crystal; symmetry; system; functional; static dielectric constant ε0
InPS3Se; P1, No. 1; ε_[001] = -3%, uniaxial; DFT (r2SCAN); 8.8